| crystal | symmetry | method | remark | ΔH_mix relative to Co3CuAl3 (R3m) and Ir3CuAl3 (R3m) [meV atom⁻¹] |
|---|---|---|---|---|
| Co3Ir3Cu2Al6 | Pm | r²SCAN | doubtful | -11.45 |